O4SiTi (I-4m2)
functional: r2SCAN
remark: doubtful: it includes the strain energy of another functional's geometry
energy of mixing from TiO2 and SiO2 in the I41/amd structure: 50.64 meV/atom